{"compound": "tungsten molybdenum chromium nitride W2Mo2CrN5", "space_group": "P3m1", "method": "PBEsol", "computed band-gap energy [eV]": 0.0}
{"compound": "Cr3Ge", "space_group": "Pm-3n", "system": "+1% uniaxial strain along [111]", "method": "M06-SX", "near-Fermi-level density of states (DOS, window half-width ≈ 0.2 eV) [states/eV per atom]": 0.403}
{"compound": "In5AlN4Sb2", "space_group": "P3m1", "method": "PBEsol", "heat of formation [eV/atom]": -0.1}
{"compound": "V-Fe-Cu compound VFeCu4", "space_group": "Cmmm", "method": "r²SCAN", "remark": "doubtful", "polycrystalline P-wave velocity [km/s]": 5.104, "transverse sound velocity vt of the polycrystalline aggregate [km/s]": 2.546, "Debye temperature from elastic constants [K]": 371.7}
{"compound": "Ti-Pt-Ru compound TiPtRu2", "space_group": "P2_1/m", "method": "PBEsol", "volume per atom [Å³/atom]": 14}
{"compound": "calcium titanium bromide CaTiBr5", "space_group": "C2/c", "method": "r²SCAN", "heat of formation [eV/atom]": -1.9}
{"compound": "C6H28N6S6Si2", "space_group": "P-1", "method": "r²SCAN", "Debye temperature from elastic constants [K]": 339.1}
{"compound": "Au-Ag-Sn compound AuAgSn4", "space_group": "P4/mmm", "method": "PBEsol", "heat of formation [eV/atom]": -0.1}
{"compound": "V-Pd-Cu compound V2PdCu", "space_group": "P4/mmm", "system": "+4.5% shear deformation between [001] and [110]", "method": "PBEsol", "near-Fermi-level density of states (DOS, window half-width ≈ 0.2 eV) [states/eV per atom]": 0.981, "average electron speed at the Fermi level [10⁵ m/s]": 3.119, "strain-induced change in total energy [meV/atom]": 10.11, "shear stress σs [GPa]": 5.556}
{"compound": "Mg3Cd2Zn3O8", "space_group": "Cm", "system": "at 12 GPa", "method": "WC", "harmonic mean of the directional hole effective masses [m0]": 0.858}
{"compound": "PbCu2O3", "space_group": "Cmmm", "method": "MACE-MPA-0 (machine-learned potential)", "volume per atom [Å³/atom]": 14}
{"compound": "Sc-Hf-Zr-Zn compound Sc2HfZr3Zn6", "space_group": "I4mm", "system": "-2% (001) biaxial strain", "method": "r²SCAN", "relative change in the (001) interplanar spacing [%]": 3.090}